First-principles data

tetragonal CaMg2Ga2 (I4/mmm)
functional: DFT (r2SCAN)
formation energy: -0.4 eV/atom

CsSbSe2 (P21/c)
functional: r2SCAN+rVV10
formation energy: -0.8 eV/atom

AcNi4Ge (P-6m2)
functional: phonons alone in r2SCAN, at 300 K
mean free path of electrons at 300 K in r2SCAN: 7.4 nm

hexagonal Li2NiN (P6/mmm)
functional: DFT (PBEsol)
calculated band gap: 0.0 eV

hexagonal BaAuSb (P6_3/mmc)
functional: optB86b-vdW
magnetic moment: 0.0 μB/atom

tetragonal NaLi2NbS4 (I-42m)
functional: DFT (r2SCAN)
shear modulus: 8.9 GPa
Young's modulus: 24.1 GPa

monoclinic Na3Br3(ClO2)2 (C2/m)
functional: DFT (r2SCAN)
formation energy: -0.7 eV/atom

hexagonal CaLaSi4 (P6/mmm)
functional: DFT (r2SCAN)
density: 3.85 g/cm³
energy above competing phases: 71 meV/atom
states at Fermi level: 0.45 per eV per atom

ZrCl4 (I4/mmm)
functional: r2SCAN+rVV10
formation energy: -2.0 eV/atom
measured: ZrCl4 (P2/c): formation enthalpy = -962.32 kJ/mol

monoclinic InBr3 (C2/m)
functional: hybrid DFT (HSE06)
calculated least direct gap: 3.74 eV

orthorhombic LaCoSn2 (Cmcm), element: Co
functional: DFT (r2SCAN)
mean screening shift of Co 2p3/2: -0.38 eV

monoclinic Li5BiO5 (C2/m)
functional: DFT (r2SCAN)
formation energy: -1.8 eV/atom